Simulation summary

compound	space group	functional	remark	mixing enthalpy with respect to Fm-3m RbCl and Fm-3m RbF [meV atom⁻¹]
Rb2ClF	P4/mmm	PBEsol	doubtful: the cell and its end members may not have kept one structure	95.81